Q: What does DFT-PBEsol give for a (010)-oriented surface of Li2 Nb1 O6 Ta1 in Amm2 (6.6 Å thick)?
A: The average nearest-neighbor distance is 1.868 Å, the extent of the slab's atomic coordinates along the surface normal is 6.079 Å and the shortest interatomic distance d_min is 1.816 Å.

Task: estimate the DFT-PBE result for a neutral Sn-on-Ca antisite in CaLaSn in P63/mmc (36-atom cell, from the pure elements).
Answer: ΔE_f 0.16 eV

Task: estimate the DFT-PBE result for neutral Al_Co in cobalt aluminide (CoAl) in P2₁3 (32 atoms per supercell) (remark: doubtful).
Answer: net spin magnetization integrated over the cell 2.561 μ_B

Task: estimate the DFT-PBE result for a (112̄0)-oriented surface of iron monoantimonide (FeSb) in P6₃/mmc (8.0 Å thick).
Answer: average nearest-neighbor distance 2.564 Å, extent of the slab's atomic coordinates along the surface normal 6.181 Å and shortest interatomic distance d_min 2.502 Å

Task: estimate the MACE-MPA-0 (machine-learned potential) result for As1 I1 Nb1 in Cm.
Answer: ΔE_f -0.27 eV atom⁻¹

Task: estimate the PBE+D3(BJ) result for a (112̄0)-oriented surface of 2H-gallium antimonide (8.6 Å thick) (remark: doubtful: it includes the strain energy of another functional's geometry).
Answer: specific surface energy 0.61 J/m^2

Task: estimate the DFT-PBE result for a (0001)-oriented surface of corundum-type titanium(III) oxide (9.3 Å thick).
Answer: work function φ 3.19 eV
As measured, Ti2O3 (R-3c) has a work function of 3.9 eV (single crystal, (10-12) face, UHV cleaved).

Task: estimate the DFT-HSE06 result for CsCdI3 in Pm-3m.
Answer: theoretical E_gap 0.57 eV

Task: estimate the PBE+D3(BJ) result for a 2D sheet of Ca1 Cl12 Mg4 Zn1.
Answer: theoretical E_gap 4.90 eV

Task: estimate the DFT (LDA) result for a (001)-oriented surface of potassium chloride (KCl) (9.4 Å thick).
Answer: electron affinity (EA) 1.42 eV
In the lab, KCl (Fm-3m) shows an electron affinity of 0.38 eV (single crystal, additively coloured crystal with K colloids, 300-450 C, assuming metal work function 2.2 eV, electronic conductivity temperature dependence).

Task: estimate the DFT-PBE result for Br1 Cl3 Tl4 in Pm3̄m.
Answer: theoretical E_gap 2.06 eV

Q: What does DFT (LDA) give for a (100)-oriented surface of O8 Ti3 Zr1 in Cmmm (9.7 Å thick)?
A: The specific surface energy is 1.13 J/m^2.

Task: estimate the DFT-PBE result for a slab cut parallel to the (010) plane of In1 N2 Sc1 (roughly 9 Å in thickness, outermost Sc sites occupied by Al).
Answer: electron affinity (EA) 3.90 eV

Task: estimate the PET-OMat-S (machine-learned potential) result for neutral Y_Ta (site 2 of 2) in O8 Sc1 Ta2 Y1 in P2 (24 atoms per supercell, pure elements as reference).
Answer: ΔE_f 4.17 eV

Q: What does GFN1-xTB (tight binding) give for TaNbW12 in Cmmm?
A: The arithmetic mean of the Voigt and Reuss shear moduli is 136.6 GPa, the E_VRH is 353.6 GPa, the ω_max(Γ) of the simulation cell is 287.8 1/cm, the excess enthalpy over a mechanical mixture of Fmmm NbW₆ and Fmmm TaW₆ is -44.70 meV per atom, the ν_H is 0.294 and the polycrystalline P-wave velocity is 5.189 km s⁻¹.

Q: What does DFT (LDA) give for Ag1 Au2 Sn1 in P6̄m2?
A: The a-axis length is 4.156 Å and the c lattice constant is 5.502 Å.